Calculated properties

Pt(CH3)(cod) adsorbed on Si-terminated PtSi(011) (axes b < a < c), cod: 1,5-cyclooctadiene by optB88-vdW//rev-vdW-DF2 (remark: the same calculation in rev-vdW-DF2 missed its lab check) → formation energy, ΔE_form, using solid Pt, CH₄ gas and H₂ gas as references 6.95 eV
PH₂* dissociation to PH* + H* on the CoSi(100) surface exposing both Co and Si by r2SCAN+rVV10//rev-vdW-DF2 (remark: not checked against measurements; the slab's lower magnetic state isn't used) → ΔrE for separately adsorbed species -0.14 eV
tetragonal (P42/nmc) Hf0.5Zr0.5O2 with uncompensated vacancies on 4.69% of the O sites, stress-free, one quasi-random Hf16Zr16O61 cell by r2SCAN meta-GGA (remark: not checked against measurements) → average high-frequency dielectric constant ε∞ 5.58
gaseous RuMeF2, name: difluoro(methyl)ruthenium by ωB97M-V//ωB97X-D3(BJ) → E(anion//anion) − E(anion//neutral) -0.11 eV